cubic SnTiCaBaO₆ (space group F4̄3m); mBEEF (remark: doubtful: the cell and its end members may not have kept one structure); enthalpy of mixing ΔH$_{mix}$ from the Fm$\bar{3}$m end members Ba$_2$TiSnO$_6$ and Ca$_2$TiSnO$_6$ 14.44 meV per atom